Calculated properties

harmonic transition-state theory on optB88-vdW//rev-vdW-DF2 gives the reaction Ru(EtCp)(dmpd)* → Ru(dmpd)* + (EtCp)* on Ru(0001) precovered with 0.6 dmpd per nm² (1.59 nm² cell, dmpd: 2,4-dimethylpentadienyl) (remark: the same calculation in rev-vdW-DF2 missed its lab check on clean surfaces' barriers; any barrier to entering the layer is left out; DFT didn't follow the whole path; the saddle is mainly another motion than the bond's breaking; may be too fast, as any rise to the separated fragments isn't counted) a log10 of the reaction probability per collision from the gas (300 °C, if the layer doesn't block it) of -3.0.
harmonic transition-state theory on RPBE//rev-vdW-DF2 predicts that the reaction Mo((CH3)3CN)2(N(CH3)2)2* → Mo((CH3)3CN)2(N(CH3)2)* + N(CH3)2* on Mo(110) precovered with 1.7 N(CH3)2 per nm² (1.75 nm² cell) (remark: may be too fast, as any rise to the separated fragments isn't counted) has a log10 of the reaction probability per collision from the gas (300 °C, if the layer doesn't block it) of -19.2.
harmonic transition-state theory on optB88-vdW//rev-vdW-DF2 gives N₂H₄* dissociation to 2 NH₂* on the Rh(111) surface covered with 3.0 CH₂CHCH₂ per nm² (1.01 nm² cell) (remark: the same calculation in rev-vdW-DF2 missed its lab check on clean surfaces' barriers; any barrier to entering the layer is left out) a log10 of the reaction probability per collision from the gas (300 °C, if the layer doesn't block it) of 0.0.